With MS1, we obtain for Hf4Se3STe4 (Cm, #8) a calculated energy gap of 0.00 eV. With SCAN+rVV10, we obtain for a (010)-oriented InGa2P2Sb surface (Cm, #8) (6.2 Å film) an electron affinity of 4.74 eV. Calculations on a (111)-oriented Ti2Co6B surface (Fm-3m, #225) (4.2 Å film) with DFT-PBEsol yield a surface energy of 2.88 J/m2. Calculations on cubic HfV2O7 (Pa-3, #205) with DFT-PBEsol yield a formation energy per atom of -2.75 eV/atom. With DFT (LDA), we obtain for V3MoB4 (Pm, #6) (remark: doubtful: it includes the strain energy of another functional's geometry) a mixing energy relative to VB and MoB in the Pnma structure of -14.68 meV/atom. With DFT (r2SCAN), we obtain for zinc incorporated on the aluminum sublattice (Zn_Al) (8-fold site) in BaGa4Al3 (P4/mmm, #123) (1 in 12) a density of electronic states g(E) within roughly 0.4 eV on either side of the Fermi level of 0.263 states/eV per atom. Calculations on a neutral calcium vacancy (V_Ca) in Ca2Rh3AlSi4 (P-4m2, #115) (30-atom cell) with DFT (r2SCAN) yield a density of electronic states g(E) within roughly 0.4 eV on either side of the Fermi level of 0.487 states/eV per atom. With DFT-PBEsol, we obtain for In2Al2PSbAs2 (Cmm2) an electron effective mass m* of 0.06 m₀. Calculations on Sr substituting for Y (site 2 of 4) in Y4Sc3InN8 (Imm2) (1 in 8) with DFT-PBEsol (remark: doubtful) yield a total magnetization of the cell of 0.396 μB and a largest local spin magnetic moment μ_spin of 0.063 μB. With hybrid DFT (HSE06), we obtain for sodium incorporated on the calcium sublattice (Na_Ca) in CaGa2O4 (Fd-3m, #227) (1 in 4) (remark: doubtful: it includes the strain energy of another functional's geometry) a substitution energy E_sub of 5.15 eV. With N12, we obtain for a neutral oxygen vacancy (V_O) (3-fold site) in UCdO4 (Cmmm, #65) (24-atom cell) a total magnetization of the cell of 1.994 μB and a largest local spin magnetic moment μ_spin of 0.938 μB. Calculations on As substituting for Zn in Cu2ZnSiSe4 (Pmn21) (1 in 4) with hybrid DFT (HSE06) yield a substitution energy E_sub of 3.07 eV. With PET-OMat-S (machine-learned potential), we obtain for the neutral aluminum self-interstitial (Al_i) in Sc12ZrAl3 (P4/mmm, #123) (32-atom cell, from the pure elements) a ΔEf of 1.59 eV. Calculations on a neutral silicon vacancy (V_Si) (site 2 of 2) in Sn5Ge5Si2 (Cm, #8) (36-atom cell) with r2SCAN+SOC (remark: doubtful: a label or description may not fit the structure that was computed) yield a density of electronic states g(E) within roughly 0.4 eV on either side of the Fermi level of 0.184 states/eV per atom. With hybrid DFT (HSE06), we obtain for a slab model of the (100) surface of MgHf2Ni2 (about 7 Å thick (on the ordered crystal's own axes)) a density of electronic states g(E) within roughly 0.2 eV on either side of the Fermi level of 0.495 states/eV per atom. With DFT-PBEsol, we obtain for the (111) surface of La2NiGa6 (Fm-3m) (20.4 Å film) a surface energy of 1.24 J/m2. With DFT-PBEsol, we obtain for CdO (I4/mcm, #140) a density of electronic states g(E) within roughly 0.4 eV on either side of the Fermi level of 0.138 states/eV per atom. With GAM, we obtain for Hg7ZnAsTe7 (P1) (close pair) (remark: doubtful: it includes the strain energy of another functional's geometry) an E(pair) − E(isolated defects) of 0.027 eV. With hybrid DFT (HSE06), we obtain for a neutral germanium vacancy (V_Ge) in In2SnGeTe4 (P2/m, #10) (32-atom cell) a density of electronic states g(E) within roughly 0.4 eV on either side of the Fermi level of 0.331 states/eV per atom. With hybrid DFT (HSE06), we obtain for Al substituting for Ga in MnGa4 (R-3m) (1 in 24) a density of electronic states g(E) within roughly 0.4 eV on either side of the Fermi level of 0.233 states/eV per atom, a total magnetization of the cell of 0.000 μB and a largest local spin magnetic moment μ_spin of 2.997 μB. With mBJ, we obtain for zirconium incorporated on the scandium sublattice (Zr_Sc) (site 2 of 2) in Sc2Ga2AlN5 (R3m, #160) (1 in 8) a calculated largest gap near EF of 2.133 eV and a calculated gap between the highest occupied and lowest unoccupied levels of 0.000 eV. With hybrid DFT (HSE06), we obtain for copper incorporated on the indium sublattice (Cu_In) in NaCl-type InAs (1 in 16) a density of electronic states g(E) within roughly 0.4 eV on either side of the Fermi level of 0.453 states/eV per atom. With DFT (r2SCAN), we obtain for the (001) surface of Al2V2O7 (C2/c) (14.5 Å film) a largest local spin magnetic moment μ_spin of 0.931 μB. With DFT-PBEsol, we obtain for tin incorporated on the indium sublattice (Sn_In) (site 1 of 4) in ordered MgIn4.5Ga0.5 (P4/mmm, #123) (11.1% Sn) a density of electronic states g(E) within roughly 0.4 eV on either side of the Fermi level of 0.493 states/eV per atom.